First-principles data

| formula | space group | case | method | electron-phonon coupling constant λ | electrons' mean free path at 300 K [nm] |
|---|---|---|---|---|---|
| NbO (niobium monoxide) | Pm-3m | under 5 GPa pressure | r²SCAN | 0.504 | 8.688 |
| antiperovskite Lu3InN | Pm-3m | - | r²SCAN | 0.223 | 9.806 |